{"formula": "Co3Al4", "sg": "R-3m", "case": "(0001) slab, 19.2 Å thick film", "xc": "HSE03", "remark": "doubtful: it includes the strain energy of another functional's geometry", "surface formation energy [J m⁻²]": 1.81}
{"formula": "BaCuAs", "sg": "I4_1md", "case": "(100) slab, 8.8 Å thick film", "xc": "r2SCAN", "surface formation energy [J m⁻²]": 0.86}
{"formula": "Zr3Ti3SiAs2", "sg": "P-62m", "case": "(10-10) slab, 12.0 Å thick film", "xc": "HSE06", "remark": "doubtful: it includes the strain energy of another functional's geometry", "surface formation energy [J m⁻²]": 2.04}
{"formula": "AgInSn", "sg": "F-43m", "case": "(110) slab, 4.7 Å thick film", "xc": "r2SCAN", "surface formation energy [J m⁻²]": 0.56}
{"formula": "Hf2IrPd", "sg": "Cmcm", "case": "(010) slab, 9.6 Å thick film", "xc": "HSE06", "remark": "doubtful: it includes the strain energy of another functional's geometry", "surface formation energy [J m⁻²]": 1.99}
{"formula": "Ag2CdGeSe3Te", "sg": "Cm", "case": "(010) slab, 16.8 Å thick film", "xc": "LDA", "remark": "doubtful: it includes the strain energy of another functional's geometry", "surface formation energy [J m⁻²]": 0.49}
{"formula": "RbAuC2", "sg": "P4/mmm", "case": "(110) slab, 12.6 Å thick film", "xc": "mBEEF", "remark": "doubtful: it includes the strain energy of another functional's geometry", "surface formation energy [J m⁻²]": 0.16}
{"formula": "BaCuBi", "sg": "P-6m2", "case": "(11-20) slab, 11.6 Å thick film", "xc": "HSE06", "remark": "doubtful: it includes the strain energy of another functional's geometry", "surface formation energy [J m⁻²]": 0.61}
{"formula": "YAu2Ga2", "sg": "P4/nmm", "case": "(100) surface, 6.4 Å film", "xc": "r2SCAN+SOC", "remark": "doubtful: it includes the strain energy of another functional's geometry", "surface formation energy [J m⁻²]": 1.18}
{"formula": "Y2ScIn2", "sg": "P4/mbm", "case": "(100) slab, 15.6 Å thick film", "xc": "r2SCAN", "surface formation energy [J m⁻²]": 1.41}
{"formula": "Au5Ag2Cu", "sg": "I4/mmm", "case": "(100) surface, 6.0 Å film", "xc": "r2SCAN", "surface formation energy [J m⁻²]": 1.13}
{"formula": "BaAu2SiSe4", "sg": "I222", "case": "(001) slab, 8.2 Å thick film", "xc": "PBEsol", "surface formation energy [J m⁻²]": 0.27}